Calculated properties

## cubic In$_2$O$_3$, Al$_\text{In}$-N$_\text{O}$, charge +2, spin 1/2, on the In site with 6 O at a mean 2.19 Å, about C1 symmetry, nucleus: Al with 4 O at 1.85 to 1.96 Å and 1 N at 1.91 Å, part of the defect, 1.91 Å from the atom with the most spin
HSE06 results
remark: the isotropic part lacks core polarization
isotropic hyperfine parameter a for ²⁷Al: -22.8 MHz
²⁷Al dipolar hyperfine coupling b (A$_∥$ = a$_{iso}$ + 2b): 1.40 MHz